{"formula": "NbWAl6", "sg": "P4/mmm", "xc": "r2SCAN meta-GGA", "remark": "without LO-TO splitting", "top zone-centre optical mode [cm^-1]": 379}